Calculated properties

CaAuSi2 in P2_1/m
functional: r2SCAN meta-GGA
NN Si–Si separation: 2.33 Å
distance between the nearest gold and silicon atoms: 2.43 Å
distance between the nearest calcium and silicon atoms: 3.09 Å

FeRuP in Pnma
functional: r2SCAN meta-GGA
distance between the nearest iron and phosphorus atoms: 2.20 Å
distance between the nearest ruthenium and phosphorus atoms: 2.32 Å

ZrPtAl2 in Pnma
functional: r2SCAN meta-GGA
distance between the nearest platinum and aluminum atoms: 2.50 Å
distance between the nearest zirconium and aluminum atoms: 2.88 Å

Ce2AsTe3 in P-4m2
functional: r2SCAN+rVV10
distance between the nearest arsenic and tellurium atoms: 3.07 Å
distance between the nearest cerium and tellurium atoms: 3.21 Å

Ni4CuZn5 in P4/mmm
functional: r2SCAN meta-GGA
distance between the nearest nickel and zinc atoms: 2.48 Å
distance between the nearest copper and zinc atoms: 2.57 Å

Pb3Bi2Se6 in R-3m
functional: r2SCAN+rVV10
distance between the nearest bismuth and selenium atoms: 2.87 Å
distance between the nearest lead and selenium atoms: 3.04 Å

In2SnTe2 in C2/m
functional: r2SCAN+rVV10
distance between the nearest tin and tellurium atoms: 2.92 Å
distance between the nearest indium and tellurium atoms: 2.98 Å
NN In–In separation: 3.18 Å

C10H10Cl2HgN6O2 in P-1
functional: r2SCAN+rVV10
distance between the nearest nitrogen and hydrogen atoms: 1.01 Å
distance between the nearest carbon and hydrogen atoms: 1.08 Å
distance between the nearest carbon and oxygen atoms: 1.24 Å
distance between the nearest carbon and nitrogen atoms: 1.33 Å
distance between the nearest mercury and chlorine atoms: 2.51 Å

Ho3Ir2Ge3 in Cmcm
functional: r2SCAN meta-GGA
distance between the nearest iridium and germanium atoms: 2.47 Å
distance between the nearest holmium and iridium atoms: 2.96 Å
distance between the nearest holmium and germanium atoms: 2.99 Å

Cu2MnS3 in Cmc2_1
functional: r2SCAN meta-GGA
distance between the nearest copper and sulfur atoms: 2.26 Å
distance between the nearest manganese and sulfur atoms: 2.28 Å

C6H18MnN4Se3Sn in P-1
functional: r2SCAN+rVV10
distance between the nearest nitrogen and hydrogen atoms: 1.02 Å
distance between the nearest hydrogen and carbon atoms: 1.09 Å
distance between the nearest nitrogen and carbon atoms: 1.47 Å
distance between the nearest nitrogen and manganese atoms: 2.21 Å
distance between the nearest tin and selenium atoms: 2.46 Å
distance between the nearest hydrogen and selenium atoms: 2.52 Å

Ti8MnSn2 in Immm
functional: r2SCAN meta-GGA
distance between the nearest titanium and manganese atoms: 2.31 Å
NN Ti–Ti separation: 2.78 Å
distance between the nearest titanium and tin atoms: 2.90 Å

Mn4SnSe8 in R-3m
functional: r2SCAN meta-GGA
distance between the nearest manganese and selenium atoms: 2.52 Å
distance between the nearest tin and selenium atoms: 2.85 Å

Ca2Ni3Cu in R-3m
functional: r2SCAN meta-GGA
distance between the nearest nickel and copper atoms: 2.53 Å
distance between the nearest calcium and nickel atoms: 2.97 Å

Ba6RhPd2Pt in R3
functional: r2SCAN meta-GGA
distance between the nearest barium and rhodium atoms: 3.06 Å
distance between the nearest barium and platinum atoms: 3.15 Å
distance between the nearest barium and palladium atoms: 3.18 Å

C8H13NO3S in P2_1
functional: r2SCAN+rVV10
distance between the nearest carbon and hydrogen atoms: 1.08 Å
distance between the nearest oxygen and sulfur atoms: 1.44 Å
distance between the nearest carbon and oxygen atoms: 1.46 Å
distance between the nearest carbon and nitrogen atoms: 1.48 Å

Sr2OsO6 in P21/c
functional: r2SCAN meta-GGA
distance between the nearest osmium and oxygen atoms: 1.83 Å
distance between the nearest strontium and oxygen atoms: 2.48 Å

ScPtZn2 in Pmmn
functional: r2SCAN meta-GGA
distance between the nearest platinum and zinc atoms: 2.65 Å
distance between the nearest scandium and zinc atoms: 2.73 Å

Nb2CrIr9 in P4/mmm
functional: r2SCAN meta-GGA
distance between the nearest chromium and iridium atoms: 2.71 Å
NN Ir–Ir separation: 2.71 Å
distance between the nearest niobium and iridium atoms: 2.74 Å

Ba3PbF8 in I4/mmm
functional: r2SCAN meta-GGA
distance between the nearest lead and fluorine atoms: 2.60 Å
distance between the nearest barium and fluorine atoms: 2.67 Å

Ca3(SeO4)(TeO3)2 in P2_1
functional: r2SCAN meta-GGA
distance between the nearest selenium and oxygen atoms: 1.64 Å
distance between the nearest tellurium and oxygen atoms: 1.86 Å
distance between the nearest calcium and oxygen atoms: 2.23 Å

CsY(BH4)4 in I41/a
functional: r2SCAN meta-GGA
distance between the nearest boron and hydrogen atoms: 1.20 Å
distance between the nearest yttrium and hydrogen atoms: 2.30 Å
distance between the nearest cesium and hydrogen atoms: 3.14 Å

ScGe3 in Pm-3m
functional: r2SCAN meta-GGA
distance between the nearest scandium and germanium atoms: 2.94 Å

MnGa2WO8 in Cmmm
functional: r2SCAN+U
distance between the nearest manganese and oxygen atoms: 1.88 Å
distance between the nearest gallium and oxygen atoms: 1.91 Å
distance between the nearest tungsten and oxygen atoms: 1.91 Å